Calculated properties

With HSE06, we obtain for a neutral H vacancy (site 1 of 2) in Rb2H2SeO2Cl4 (space group Cmc21) (44-atom cell, from the pure elements) (remark: doubtful: it includes the strain energy of another functional's geometry) a formation energy of 3.12 eV.

With PBEsol, we obtain for a neutral vacant nitrogen site (site 2 of 6) in Zr₂Ti₃NbN₆ (space group Pmm2) (48-atom cell, from the pure elements) a formation energy of 2.33 eV.